First-principles data

orthorhombic TmBO₃ (Ama2, no. 40) was studied in r2SCAN, where its E_form equals -3.34 eV atom⁻¹.

Within r2SCAN, rhombohedral Nb₂Cr₃Al (R3̄m, no. 166) is found to have an E_form of -0.03 eV atom⁻¹.

In4SeS5 (Pmmn) was studied in r2SCAN+rVV10, where its E_form equals -0.69 eV atom⁻¹.

Within r2SCAN, tetragonal TaMn₃Pd₁₂ (I4/mmm, no. 139) is found to have an E_form of -0.38 eV atom⁻¹.